Computed values

Within PET-OMat-S (machine-learned potential), RuCo<sub>2</sub>NiSi<sub>8</sub> (ruthenium cobalt nickel silicide) (space group C2/m) ((100) in-plane biaxial strain of +2%, no out-of-plane cell relaxation) is found to have an energy relative to the unstrained cell of 11.59 meV/atom and a mean in-plane stress, positive in tension of 6.618 GPa.
Na<sub>2</sub>LiF<sub>3</sub> (sodium lithium fluoride) (space group P-3m1) ((0001) in-plane biaxial strain of +2%) was studied in RPBE, where its energy relative to the unstrained cell equals 2.609 meV/atom and its mean in-plane stress, positive in tension equals 1.711 GPa.
Ta<sub>4</sub>NbC<sub>5</sub> (tantalum niobium carbide) (space group R-3m) ((0001) in-plane biaxial strain of +3%) was studied in SevenNet-0 (machine-learned potential), where its energy relative to the unstrained cell equals 24.65 meV/atom and its mean in-plane stress, positive in tension equals 11.65 GPa.
Within SevenNet-0 (machine-learned potential), PtHgO<sub>2</sub> (platinum mercury oxide) (space group P2<sub>1</sub>/c) (-2% axial strain in the [010] direction) (remark: doubtful: it relaxed to a cell whose proportions differ from the given one's by over 8%) is found to have an energy relative to the unstrained cell of 0.564 meV/atom and a uniaxial stress, positive in tension of -0.581 GPa.
A two-dimensional structure of ZrSnSe<sub>4</sub> (zirconium tin selenide) (uniaxially strained by +0.5% along a shortest lattice vector) was studied in PET-OMAD-S (machine-learned potential), where its energy relative to the unstrained cell equals 0.177 meV/atom and its uniaxial stress, positive in tension equals 0.269 N/m.
the Pd-Au compound PdAu (space group R-3m) ((0001) in-plane biaxial strain of +1%) was studied in PET-MAD-S 1.6 (machine-learned potential), where its energy relative to the unstrained cell equals 1.765 meV/atom and its mean in-plane stress, positive in tension equals 1.699 GPa.
Within PET-OMAD-S+D3(BJ) (machine-learned potential), ScAlN<sub>2</sub> (scandium aluminum nitride) (space group P3m1) (uniaxially strained by +3.6% along [11-20], zero transverse strain) is found to have an energy relative to the unstrained cell of 12.06 meV/atom and a uniaxial stress, positive in tension of 8.742 GPa.
Zr4CoAu (space group I422) (+3.6% shear strain between [100] and [001]) was studied in PET-MAD-S 1.6 (machine-learned potential), where its energy relative to the unstrained cell equals 2.953 meV/atom and its shear stress equals 1.345 GPa.